formula; space group; theory; result
Ba16CaPt7O24; Amm2; HSE06; "computed band gap with spin-orbit coupling 1.78 eV; density 7.80 g/cm³; energy above competing phases 11 meV/atom"
Sn7Ge15IrSbO48; P1; r2SCANh; "computed band gap with spin-orbit coupling 1.45 eV; density 5.24 g/cm³; energy above competing phases 100 meV/atom"
ZnSc4In2SnS12; P21; HSE06; computed band gap with spin-orbit coupling 2.83 eV
Gd16Si7O36(AsO4); P1; HSE06; computed band gap with spin-orbit coupling 2.30 eV
Hf10Ge9TeO40; No. 5; HSE06; computed band gap with spin-orbit coupling 3.80 eV
ordered In0.125Ga0.875As; No. 216; HSE06; computed band gap with spin-orbit coupling 1.02 eV
PbMg7PdSn15O40; Pm; HSE06; "computed band gap with spin-orbit coupling 1.78 eV; density 5.75 g/cm³; energy above competing phases 67 meV/atom"
Cd15Be4InS20 (cadmium beryllium indium sulfide); No. 1; r2SCANh; "computed band gap with spin-orbit coupling 0.68 eV; density 4.53 g/cm³; energy above competing phases 52 meV/atom"
CuMg23Cd7InO32; P1; r2SCANh; "computed band gap with spin-orbit coupling 1.50 eV; density 4.13 g/cm³; energy above competing phases 128 meV/atom"
Sr7Bi2Sn23O32 (strontium bismuth tin oxide); No. 1; r2SCAN; computed band gap with spin-orbit coupling 0.65 eV
ordered In0.9375Ga0.0625N; No. 111; HSE06; computed band gap with spin-orbit coupling 0.60 eV
Ba6PdTi23O54; Pm; HSE06; computed band gap with spin-orbit coupling 3.23 eV
FeGeSi30; P1; HSE06; computed band gap with spin-orbit coupling 1.21 eV
Sr7Sn23Sb2O32; No. 1; HSE06; computed band gap with spin-orbit coupling 1.41 eV
Bi2Mg7Be16Te23 (bismuth magnesium beryllium telluride); No. 1; HSEsol; "computed band gap with spin-orbit coupling 0.66 eV; density 4.96 g/cm³; energy above competing phases 106 meV/atom"
LaTa3W2MoS12; No. 11; HSE06; computed band gap with spin-orbit coupling 1.30 eV
PbGe12Si11O48; C2; HSE06; computed band gap with spin-orbit coupling 4.68 eV
PdTi3Sn12O32 (palladium titanium tin oxide); No. 69; r2SCANh; "computed band gap with spin-orbit coupling 2.91 eV; density 6.54 g/cm³; energy above competing phases 27 meV/atom"
TiAs2O5; P21/c; HSE06; "computed band gap with spin-orbit coupling 4.63 eV; energy above competing phases 38 meV/atom"
Cu16TcB15S32; No. 81; r2SCANh; "computed band gap with spin-orbit coupling 1.61 eV; density 4.17 g/cm³; energy above competing phases 23 meV/atom"
InTi8Sn7F48; P4/mmm; HSE06; computed band gap with spin-orbit coupling 1.91 eV
Ag16Hg7PdGe8S32; P1; r2SCANh; "computed band gap with spin-orbit coupling 1.58 eV; density 5.50 g/cm³; energy above competing phases 20 meV/atom"
Sr3Hg9TeS11; P1; HSE06; computed band gap with spin-orbit coupling 2.23 eV
AgAu6Sc7O14 (silver gold scandium oxide); No. 2; HSE06; computed band gap with spin-orbit coupling 2.88 eV